Calculated properties

We ran PBEsol on Mn2Co4SiGe in P4/mmm and found that its formation energy is -0.38 eV/atom.
We ran PBEsol on Ni5CdP in P4/mmm and found that its formation energy is -0.24 eV/atom.
We ran PET-OMat-S (machine-learned potential) on Pb2SnSTeSe in Cmcm and found that its formation energy is -0.42 eV/atom.
When Ag6Si2O7 in P2/c is calculated with PBEsol, the formation energy is -1.14 eV/atom.
We ran MS1 on NaAc2FeSe6 in Fm-3m and found that its formation energy is -1.03 eV/atom.
We ran r²SCAN on YSiO in R-3m and found that its formation energy is -2.41 eV/atom.
We ran HSE06 on HfFePd6 in P4/mmm (remark: not the ground state; doubtful: it includes the strain energy of another functional's geometry) and found that its formation energy is -0.71 eV/atom.
When ScHfNi4Al2 in P-6m2 is calculated with WC, the formation energy is -0.63 eV/atom.
When Mo3Mn2 in P4/mmm is calculated with SevenNet-l3i5 (machine-learned potential), the formation energy is 0.01 eV/atom.
When CaSn2 in R-3m is calculated with HSE06 (remark: doubtful: it includes the strain energy of another functional's geometry), the formation energy is -0.49 eV/atom.
We ran MACE-MPA-0 (machine-learned potential) on Zr2Ta5 in I4/mmm and found that its formation energy is 0.04 eV/atom.
We ran PBEsol on CdOsBr6 in R-3 and found that its formation energy is -0.49 eV/atom.
We ran LDA on RbCaSbBr6 in P312 (remark: doubtful: it relaxed to a cell whose proportions differ from the given one's by over 8%) and found that its formation energy is -1.65 eV/atom.
We ran PET-MAD-S 1.6 (machine-learned potential) on MgNa2SnSe4 in I-4 and found that its formation energy is -1.07 eV/atom.
When Cu2MoSe4 in I-42m is calculated with r²SCAN+rVV10, the formation energy is -0.40 eV/atom.
When ScAuTe2 in R-3m is calculated with r²SCAN+SOC (remark: doubtful: it includes the strain energy of another functional's geometry), the formation energy is -0.65 eV/atom.
We ran HSE06 on Pb2SnZnTe4 in R-3m (remark: doubtful: it includes the strain energy of another functional's geometry) and found that its formation energy is -0.34 eV/atom.
When HfNi6Sb in P4/mmm is calculated with SevenNet-l3i5 (machine-learned potential), the formation energy is -0.35 eV/atom.
When CaMg2Ru in Cmcm is calculated with HSE06 (remark: doubtful: it includes the strain energy of another functional's geometry), the formation energy is 0.01 eV/atom.
When Sn3S2Te4 in P3m1 is calculated with HSE06 (remark: doubtful: it includes the strain energy of another functional's geometry), the formation energy is -0.13 eV/atom.
When Nb3Co8Zn in P3m1 is calculated with r²SCAN (remark: doubtful: it includes the strain energy of another functional's geometry), the formation energy is -0.03 eV/atom.
We ran r²SCAN+rVV10 on YPt7 in Fm-3m (remark: doubtful: it includes the strain energy of another functional's geometry) and found that its formation energy is -0.51 eV/atom.
We ran LDA on Pt5NiGe3 in Amm2 (remark: doubtful: it includes the strain energy of another functional's geometry) and found that its formation energy is -0.38 eV/atom.
When PdAgCu3 in C2/c is calculated with MACE-MPA-0 (machine-learned potential), the formation energy is -0.02 eV/atom.